DFT results

Within r²SCAN+rVV10, orthorhombic USCl₃ [Imma] is found to have an electron density of states mass of 14 m_e, an effective density of conduction states at 300 K of 1.3e+21 per cm³, a distance to the next conduction band of its spin of 0.00 eV, a hole density of states mass of 31 m_e, an effective density of valence states at 300 K of 4.3e+21 per cm³ and a distance to the next valence band of its spin of 0.00 eV.
Within r²SCAN shifted to the HSE06 gap, Li8GeO6 [P63cm] is found to have an onset of direct absorption at 1 per μm of 5.56 eV, a computed onset above band gap of 0.06 eV, an onset of direct absorption at 10 per μm of 6.88 eV, a direct absorption at 589 nm of 0.00 per μm and an efficiency of an ideal solar cell 0.5 μm thick by direct absorption of 0.0 %.